Computed values

r2SCAN+U run on monoclinic La2NiMnO6 finished: La 5d orbital occupancy per atom = 1.1, occupied La 5d band center relative to the valence band maximum = -3.10 eV, La 4f orbital occupancy per atom = 0.2, occupied La 4f band center relative to the valence band maximum = -2.15 eV, Ni 3d orbital occupancy per atom = 8.1, occupied Ni 3d band center relative to the valence band maximum = -2.95 eV
DFT (r2SCAN) run on monoclinic Li3Hg2SbO6 in C2/m, #12 finished: electron band mass = 0.34 m_e
DFT (r2SCAN) run on ThRu3B2 in P6/mmm finished: formation energy = -0.55 eV per atom
DFT (r2SCAN) run on orthorhombic Zr3PdPt2Zn2Al in Amm2, #38 finished: volume = 17.4 Å3/atom
DFT (r2SCAN) run on tetragonal Bi2WO6 in P42/mnm, #136 finished: electron density-of-states effective mass = 1.1 m_e, effective density of states in the conduction band at 300 K = 2.9e+19 per cm³, energy separation to the next conduction band = 0.00 eV, hole effective mass m_h* = 0.54 m_e, density of states effective mass of holes = 0.84 m_e, effective DOS N_v (T = 300 K) = 1.9e+19 per cm³
r2SCAN+rVV10 run on monoclinic K2PbNpS4 in P2/m, #10 finished: formation energy = -1.50 eV per atom
DFT (r2SCAN) run on monoclinic Hf2(AsO4)2(SO4) in Cc, #9 finished: Hf 5d orbital occupancy per atom = 1.7, occupied Hf 5d band center relative to the valence band maximum = -3.51 eV, As 4s orbital occupancy per atom = 0.5, occupied As 4s band center relative to the valence band maximum = -8.26 eV, As 4p orbital occupancy per atom = 1.1, occupied As 4p band center relative to the valence band maximum = -4.54 eV
DFT (r2SCAN) run on MgScNb2N4 in P2/m finished: ħω_p (intraband, unscreened) = 5.42 eV, minimum unscreened plasma energy over polarizations = 3.54 eV, first (lowest) plasmon energy = 2.28 eV, width of the transparency window above the plasmon = 0.00 eV, fraction of incident sunlight absorbed by an opaque specimen = 43 %, T_vis of a 10 nm film = 68 %
r2SCAN+rVV10 run on RbCu2SbBr6 in R-3 finished: average Bader charge of Rb = 0.86 e, average Bader charge of Cu = 0.55 e, average Bader charge of Sb = 1.40 e, average Bader charge of Br = -0.56 e
DFT (r2SCAN) run on rhombohedral ErCoH6 in R-3m, #166 finished: volume = 7.1 Å3/atom
r2SCAN+rVV10 run on tetragonal Ni11Ge2Te4 in P4mm, #99 finished: Ni 3d partial density of states at the Fermi level per eV per Ni atom = 0.54, Ge 4s partial density of states at the Fermi level per eV per Ge atom = 0.014, Ge 4p partial density of states at the Fermi level per eV per Ge atom = 0.25, Te 5s partial density of states at the Fermi level per eV per Te atom = 0.013, Te 5p partial density of states at the Fermi level per eV per Te atom = 0.41
r2SCAN+rVV10 run on monoclinic Au3(AsF6)2F6 in P21/c, #14 finished: average Bader charge of Au = 1.50 e, average Bader charge of As = 3.25 e, average Bader charge of F = -0.61 e
hybrid DFT (HSE06) run on monoclinic Ba7CuFe6F34 in C2/m, #12 finished: computed E_g (direct) = 4.52 eV
DFT (r2SCAN) run on monoclinic Sc6GeSe2S3 in C2/m, #12 finished: B_0 = 93 GPa
DFT (r2SCAN) run on Sc3ZrRu2 in P4/mmm finished: average Bader charge of Sc = 1.39 e, average Bader charge of Zr = -0.51 e, average Bader charge of Ru = -1.84 e
r2SCAN+rVV10 run on monoclinic SnGeSe2 in P21/m, #11 finished: formation energy = -0.29 eV per atom
DFT (r2SCAN) run on monoclinic Pt3CuGa in C2/c, #15 finished: elastic stiffness C46 = -13.1 GPa
r2SCAN+U run on Ni3Pa2O8 in C2/m finished: electron density-of-states effective mass = 13 m_e, effective density of states in the conduction band at 300 K = 1.2e+21 per cm³, energy separation to the next conduction band of the same spin = 0.00 eV, hole effective mass m_h* = 14 m_e, density of states effective mass of holes = 12 m_e, effective DOS N_v (T = 300 K) = 1e+21 per cm³
DFT (r2SCAN) run on monoclinic HfTaNb2C4 in P2/m, #10 finished: volume-normalized absorption cross section of a small nanosphere in water (400–700 nm) = 20 μm²/μm³, volume-normalized absorption cross section of a small nanosphere in water (700–1350 nm) = 7.3 μm²/μm³
DFT (r2SCAN) run on Ca2IrZn7 in P-4m2 finished: elastic stiffness C11 = 86.0 GPa, elastic stiffness C12 = 67.1 GPa, elastic stiffness C13 = 63.4 GPa, elastic stiffness C33 = 120 GPa, elastic stiffness C44 = 36.9 GPa, elastic stiffness C66 = 32.3 GPa
DFT (r2SCAN) run on tetragonal Cu5In in P4/mmm, #123 finished: ħω_p (intraband, unscreened) = 8.25 eV, minimum unscreened plasma energy over polarizations = 8.07 eV, first (lowest) plasmon energy = 12.22 eV, LSPR quality factor −ε′/ε″ (λ = 633 nm) = 1.5, fraction of incident sunlight absorbed by an opaque specimen = 21 %, T_vis of a 10 nm film = 40 %
DFT (r2SCAN) run on orthorhombic BaLaMg4Pt2 in Amm2, #38 finished: hyperbolic spectral bandwidth Δ(ħω) = 0.00 eV, average interband ε₂ between 800 and 2500 nm = 34
DFT (r2SCAN) run on monoclinic Li2LaYSe4 in P2/m, #10 finished: La 5d orbital occupancy per atom = 1.8, La 4f orbital occupancy per atom = 0.2, occupied La 4f band center relative to the valence band maximum = -1.02 eV, Y 4d orbital occupancy per atom = 1.8, Se 4p orbital occupancy per atom = 4.9, occupied Se 4p band center relative to the valence band maximum = -1.64 eV
DFT (r2SCAN) run on hexagonal Ti2BiAs in P63/mmc, #194 finished: volume-normalized absorption cross section of a small nanosphere in water (400–700 nm) = 11 μm²/μm³, volume-normalized absorption cross section of a small nanosphere in water (700–1350 nm) = 5.6 μm²/μm³